PBE run on calcite-type NaNO3, -0.5% uniaxial strain along [11-20] (remark: doubtful) finished: hole effective mass m_h* harmonically averaged over directions = 6.925 mₑ
PBEsol run on corundum-type Mg4Ta2O9, +2.4% biaxial strain in the (11-20) plane finished: hole effective mass m_h* harmonically averaged over directions = 1.180 mₑ, total energy per atom referenced to zero strain = 10.22 meV/atom, mean in-plane stress σ_∥ (positive = tensile) = 6.415 GPa